Task: estimate the r²SCAN+rVV10 result for lanthanum- and chlorine-doped tetragonal Hf0.5Zr0.5O2 (space group P42/nmc) with La on 6.25% of the cation sites and Cl on 3.12% of the anion sites (stress-free, one quasi-random Hf15Zr15La2O62Cl2 cell) (remark: the tetragonal cell is distorted, and is tetragonal only on average).
Answer: effective coordination number around Cl 3.4, d_mean(Cl), bond length 2.617 Å, effective coordination number around O 3.3 and d_mean(O), bond length 2.150 Å